Calculated properties

Within r²SCAN, VPSe3 (Cmc21) is found to have an E_f of -0.61 eV atom⁻¹.
Within optB86b-vdW, TlH2PO4 (No. 1) is found to have a net spin moment of 0.00 μB/atom.
Within r²SCAN+U, NiMo2O6 (Pbcn) is found to have a crystallographic density D_x of 5.86 g/cm³ and a decomposition energy ΔE_d (compound minus competing phases) of 27 meV atom⁻¹.
3R-TaS2 (R3m) was studied in rev-vdW-DF2, where its E_f equals -1.13 eV atom⁻¹. In the lab, TaS2 (phase not stated) shows a formation enthalpy of -354 kJ/mol (298.15 K).
Pb3WO6 (No. 14) was studied in HSE, where its computed smallest direct band-gap energy E_g,dir equals 2.69 eV.
D022 HfAl3 (No. 139) was studied in r²SCAN, where its crystallographic density D_x equals 6.33 g/cm³, its decomposition energy ΔE_d (compound minus competing phases) equals 14 meV atom⁻¹, its cohesive energy E_c equals 4.71 eV atom⁻¹ and its electronic DOS g(E_F) equals 0.29 per eV per atom.
NaBiSI2 (No. 63) was studied in HSE, where its computed smallest direct band-gap energy E_g,dir equals 1.67 eV.
SrPtSb (P-6m2) was studied in r²SCAN, where its crystallographic density D_x equals 8.29 g/cm³, its cohesive energy E_c equals 4.42 eV atom⁻¹ and its electronic DOS g(E_F) equals 0.46 per eV per atom.